Simulation summary

1. SiCl4 on the As-dimer-terminated GaAs(100)-(2×2) surface with one H on each dimer, non-dissociative adsorption, θ = 0.78 nm⁻²: rev-vdW-DF2//r2SCAN+rVV10 (remark: not checked against measurements) adsorbate binding energy Eb (more negative = stronger binding) -0.35 eV
2. cyclo[CH(O)CH2CH2CHCHCH]* → chd* + O* on W(110), chd: 1,3-cyclohexadiene: r2SCAN+rVV10//rev-vdW-DF2 (remark: the same calculation in rev-vdW-DF2 missed its lab check) activation barrier relative to the adsorbed reactant 0.31 eV
3. CH3C(CH2)OH/Ir(111): RPBE//rev-vdW-DF2 (remark: the same calculation in rev-vdW-DF2 missed its lab check) adsorption energy ΔE_ads (exothermic negative) -0.30 eV, formation energy relative to CH4(g), H2O(g) and H2(g) 3.42 eV
4. bare Al(111), surface Al atom (bonded to 6 Al, and to Cl of the adsorbate; 0.3 Å above the adsorbate-free surface's top heavy atom) beside the adsorbed product of the step MoO2Cl2 → MoO2Cl* + Cl*, coverage 0.91 per nm²: RPBE ΔSCF on r2SCAN+rVV10 geometries (remark: its lab check passed, but had no case like this; not fully relaxed in its magnetic state; the product may have lower forms) Al 2p3/2 BE (vs. EF, one-point calibration to experiment) 73.09 eV, EB(Al 2p3/2) − EB(substrate Al 2p3/2) 0.44 eV
5. surface reaction Al(CH3)2Cl(ads) + TiBr4(ads) → Al(CH3)2BrCl(ads) + TiBr3(ads) on Al-terminated Al3Ti(110): r2SCAN+rVV10//rev-vdW-DF2 (remark: the same calculation in rev-vdW-DF2 missed its lab check; an adsorbate has partly split; may include the slab's own magnetism; the program warned about an electronic state; only an estimate, as no saddle converged) transition-state energy relative to the separately adsorbed reactants 0.65 eV
6. the aqueous equilibrium [VO(C2HO4)(OH)(H2O)2]⁺ ⇌ [VO(C2O4)(OH)(H2O)2] + H⁺, ligand, in any protonation state: oxalate: ωB97M-V/SMD//B3LYP-D4 with no outer waters and a literature proton hydration energy (remark: this method missed its lab check; the method's mean absolute error on like measurements is 4.1 log units) dissociation constant (pKa, 25 °C) -11.9, ΔrG° at 25 °C -67.6 kJ/mol
7. α-beryllium oxide, B_Be defect, ground-state structure at each charge state q: DD-r2SCAN (remark: not checked against measurements) (1+/1-) transition level above the valence band 8.82 eV, pressure derivative of the (+1/-1) level position above the valence-band maximum 24 meV/GPa, d(EC − ET)/dp, +1/-1 level 27 meV/GPa
8. gas-phase electron-impact dissociative ionization Al(allyl) + e⁻ → Al⁺ + allyl + 2e⁻: B2GP-PLYP-D3(BJ)//ωB97X-D3(BJ) (remark: not checked against measurements) minimum energy thermochemically required for the reaction at 0 K 8.51 eV
9. gas-phase NH3 activation by RhCl(PF3) through oxidative addition to yield RhH(NH2)Cl(PF3): ωB97M-V//ωB97X-D3(BJ) Eckart transmission coefficient at 100 °C for the highest-energy transition state of the singlet path 1.9, Eckart transmission coefficient at 200 °C for the highest-energy transition state of the singlet path 1.5, Eckart transmission coefficient at 300 °C for the highest-energy transition state of the singlet path 1.3, Eckart transmission coefficient at 400 °C for the highest-energy transition state of the singlet path 1.2
10. amorphous InGaZnO4, O atom (bonded to 2 Ga and 1 Zn at 1.82 to 1.92 Å), defect-free quenched configuration #8: r²SCAN (remark: such values missed their lab check; a learned potential made the glass) ¹⁷O quadrupolar coupling constant C_Q 4.86 MHz, ηQ 0.17
11. D0a MoNi3, in the setting with a < b: r²SCAN (remark: not checked against measurements) ballistic-limit conductance per cross-sectional area, current crossing the (001) plane 0.393 ×10¹⁵ S/m², ballistic-limit conductance per cross-sectional area, current crossing the (100) plane 0.473 ×10¹⁵ S/m², ballistic-limit conductance per cross-sectional area, current crossing the (010) plane 1.19 ×10¹⁵ S/m², ballistic-limit conductance per cross-sectional area, current crossing the (110) plane 0.824 ×10¹⁵ S/m², ballistic-limit conductance per cross-sectional area, current crossing the (101) plane 0.461 ×10¹⁵ S/m², ballistic-limit conductance per cross-sectional area, current crossing the (011) plane 0.825 ×10¹⁵ S/m²
12. β-Si3N4 (P63/m), Ti on Si's site, charge -2, spin 1, about Cs symmetry, nucleus: Si with 4 N at 1.63 to 1.76 Å, 3.0 Å from the atom with the most spin, mean of 2 alike: HSE site spin magnetisation (Voronoi-cell integration) 0.016 electrons, s-projected spin magnetization within the atom's PAW sphere 0.004 electrons, integrated p spin density inside the atomic PAW sphere 0.006 electrons, Nd↑ − Nd↓ in the atom's PAW sphere 0.002 electrons
13. 4H-SiC (P63mc), Be on C's site, on the quasi-cubic site of C, net spin 0 μB at charge +4 and 1 μB at charge +3: HISS (remark: it has rearranged away from the named sites; an unsure charge correction) ΔQ in the one-dimensional configuration coordinate diagram (+4/+3) 1.34 amu^½ Å, peak atomic displacement for the +4/+3 charge-state pair 0.17 Å
14. the gas-phase dissociation Rh(iPr-amd)(CO) → Rh(iPr-amd) + CO, iPr-amd: N,N'-diisopropylacetamidinato: ωB97M-V//ωB97X-D3(BJ) (remark: not checked against measurements; far from the other functionals; a ground state's spin is unsure; spin-contaminated) bond cleavage energy at 0 K 2.14 eV
15. clean MgO(100) surface with an adsorbed Al_4 cluster, lowest in energy among the heaped or upright isomers: r2SCAN+rVV10 closest Al···Al contact within the cluster 2.58 Å, closest contact with a surface O atom 1.95 Å, total Hirshfeld spin moment of the cluster 0.0 μ_B, E_adh, frozen free-cluster reference (positive = bound) 3.34 eV
16. (CH3)2NNH2(ads) → CH3N(CH2)NH2(ads) + H(ads) on the Ru(0001) surface: rev-vdW-DF2 (remark: not checked against measurements) reaction energy with each species adsorbed separately -0.50 eV
17. amorphous Ga2O3, O atom (bonded to 4 Ga; 2.74 Å from the defect) at an O vacancy holding two H (charge +2; as one H on metal and a hydroxyl; the missing O was bonded to 3 Ga; nearest metals Ga at 1.8 Å, Ga at 1.9 Å, Ga at 2.2 Å, Ga at 2.8 Å and Ga at 2.9 Å): HSE06 on r2SCAN geometries (remark: such values missed their lab check; a learned potential made the glass) ¹⁷O quadrupolar coupling constant C_Q 3.72 MHz
18. bare Pnma-NiSi(010) (shortest cell edge along b), C atom (bonded to O and W, and to Ni of the surface; one of 2 alike) of intact adsorbed W(CO)6, adsorption density 0.89 nm⁻²: PBEsol ΔSCF on r2SCAN+rVV10 geometries (remark: its lab check passed, but had no case like this; the thin slab distorts; the surface is metastable, as it has a lower form; a bond of the surface opens) C 1s BE (vs. EF, one-point calibration to experiment) 285.88 eV
19. Nb in place of Hf in a stack of (001) monoclinic HfO2 between (001) Ti3AlC electrodes, interface 1, 2.2 Å from the electrode's outermost plane, site with 6 O neighbours, 7.5×10¹³ per cm²: HSE (remark: one site in one model; run without spin; only its sign was checked against measurements) change in electron barrier height, ΔΦB,n (positive = higher EWF) 0.36 eV
20. Cu2O(100) with 5.6 bridging OH/nm² (model of native copper oxide), reaction C4H10O3P* + H2 → BuPO3H2 + H* at a full inhibitor layer of butylphosphonic acid (bound by BuPO3H2 + OH* → PC4H10O3* + H2O; 5.6 per nm²), 1.43 nm² surface unit cell, gas-phase pressure of 10 Pa: transition-state theory on optB88-vdW//r2SCAN+rVV10 (remark: r2SCAN+rVV10 missed its lab check on layers' densities and losses; a higher saddle may lie on the way; a lower path may exist) common logarithm of the net per-site reaction rate in s⁻¹ at 150 °C, competition from other reactions ignored -15.6, common logarithm of the net per-site reaction rate in s⁻¹ at 250 °C, competition from other reactions ignored -12.1, common logarithm of the net per-site reaction rate in s⁻¹ at 350 °C, competition from other reactions ignored -9.7, common logarithm of the net per-site reaction rate in s⁻¹ at 450 °C, competition from other reactions ignored -7.9
21. H/Si(100)-(2×1) at 1 ML coverage (one H on each dimerized Si), band of the C-C stretch of CH bonded to two C and Ru (mixed with the skeletal bend at Ru bonded to five C and three Si; the lower in wavenumber of 2 such; one mode per cell) at the reacting site after the step Si-H* + RuCp2 → Si-Ru(C5H5)* + CpH, 1.2 nm² supercell: r2SCAN+rVV10 (remark: the product may have lower forms) harmonic vibrational frequency 1120 1/cm, ω_harm (D in place of H) 1063 1/cm
22. pristine C54-TiSi2(001), reaction [C2H5O]* + HfCl4 → Cl* + [C2H5O]HfCl3 at a full inhibitor layer of ethanol (bound by EtOH → C2H5O* + H*; 5.1 per nm²), 1.57 nm² surface unit cell, gas-phase pressure of 10 Pa: transition-state theory on optB88-vdW//r2SCAN+rVV10 (remark: not checked against measurements; the slab has a lower form; with estimated vibrations) common logarithm of the net per-site reaction rate in s⁻¹ at 150 °C, competition from other reactions ignored -6.0, common logarithm of the net per-site reaction rate in s⁻¹ at 250 °C, competition from other reactions ignored -5.0, common logarithm of the net per-site reaction rate in s⁻¹ at 350 °C, competition from other reactions ignored -4.3
23. gas-phase reaction CHCOH → CHCO + H: rev-vdW-DF2//PBE0-D3(BJ) ΔrH(298 K) 275.8 kJ/mol
24. [Ce(H3SiO4)(H2O)7]³⁺ in aqueous solution, square antiprismatic, singlet, ligand bound by 1 O, protonated at O ×3; ligand, in any protonation state: silicate: B3LYP-D4/C-PCM with no outer waters max. harmonic vib. freq. 3816 1/cm
25. amorphous indium gallium zinc oxide (In:Ga:Zn = 3:1:2 in atomic ratio) with interstitial oxygen, site hosting a peroxo group at defect charge 0, one O having In neighbors at 2.12 and 2.20 Å, its partner Zn at 2.03 Å and In at 2.19 and 2.27 Å: HSE (remark: a learned potential made the glass; not checked against measurements, and a related check on crystals missed; one site in one model) (0/2-) transition level above the valence band 1.49 eV
26. wet-etch step in which NH3 in water breaks the In-O bond of the In2O3 cluster model In(OH)2(H2O)-OIn(OH)2(H2O), microsolvated by 3 extra waters, 1 mol/L etchant, metal binds the entering ligand first: r2SCAN-D4/SMD//B3LYP-D4 (remark: this method missed its lab check; includes the metal's uptake of water; the metal may hold too few waters; forms with a further bridge, which can be much lower, were left out) ΔG(separated reactants → reactant complex) at 25 °C -50.4 kJ/mol, G(TS1) − G(separated reactants) for In–N formation at 25 °C -27.5 kJ/mol, ΔG(INT) relative to isolated reactants (bond unbroken, new metal-bound group other than H₂O, T = 25 °C) -77.5 kJ/mol, free energy of the second transition state (In–O bond breaking) relative to the isolated reactants at 25 °C -37.3 kJ/mol, Gibbs energy ΔG of the post-reactive complex relative to the reactants at infinite separation (25 °C) -46.4 kJ/mol
27. reaction IrFCl2(g) → IrCl2(g) + F(g): ωB97M-V//ωB97X-D3(BJ) (remark: not checked against measurements) bond cleavage energy at 0 K 3.12 eV
28. the gas-phase dissociation CFBr2⁺ → CFBr + Br⁺: ωB97M-V//ωB97X-D3(BJ) (remark: not checked against measurements) dissociation energy D_0 5.58 eV
29. m-hafnium oxide, Co_i defect, M_tot = 1 μ_B at q = +2, M_tot = 2 μ_B at q = +1: HISS (remark: a lower electronic state was found; the host also self-traps holes; such values missed their lab check) Eem^vert (h⁺ capture, initial q = +1) 2.22 eV, vertical absorption energy for exciting a valence band electron to the defect at charge +2 5.09 eV
30. amorphous 1:3:6 indium-gallium-zinc oxide, O atom (neighbours Ga at 1.86 Å (which has 4 O), Zn at 1.92 Å (3 O), Zn at 2.13 Å (4 O), In at 2.29 Å (6 O); 2.5 Å from the defect) at an O vacancy (charge +2; the missing O was bonded to 1 Ga and 3 Zn; nearest metals Zn at 2.2 Å, Ga at 2.5 Å, Zn at 2.6 Å, Zn at 2.7 Å and Zn at 3.4 Å), 1 eV smearing, energy calibration from the experimental ZnO peak position: LAK with a full core hole on r2SCAN geometries (remark: not checked against measurements; a learned potential made the glass) cross section at the 1st of 4 maxima in the O K-edge NEXAFS spectrum 1.37 Mb, O K-edge absorption cross section at the 2nd of 4 peaks 0.64 Mb, O K-edge XANES intensity at the top of peak 3 of 4 (as a cross section) 0.48 Mb, absolute height of the 4th of 4 oxygen K-edge XAS peaks 0.49 Mb
31. vanadium and nitrogen co-doped monoclinic HfO2 (P21/c) with cation-site and anion-site dopant fractions of 6.25% and 3.12% respectively, σ = 0, single SQS configuration, Hf30V2O62N2: DFT-LDA (remark: not checked against measurements) shortest cell edge in the pseudocubic setting 5.043 Å, bpc (apc ≤ bpc ≤ cpc) 5.117 Å, longest pseudocubic axis 5.210 Å
32. amorphous Si2N2O with surface coverages of 1.7 nm⁻² for NH2, 3.4 nm⁻² for OH and 3.4 nm⁻² for NH, inhibitor layer of (dimethylamino)trimethylsilane (bound by SiMe3(NMe2) + H* → SiC3H9* + C2H7N), 1.18 nm² surface unit cell: optB88-vdW//r2SCAN+rVV10 (remark: r2SCAN+rVV10 missed its lab check on layers' densities and losses; one patch of a glass that a learned potential made; the slab has a lower form) full-layer coverage, until sites run out or further molecules gain over 0.6 eV less than the first 2.5 molecules per nm²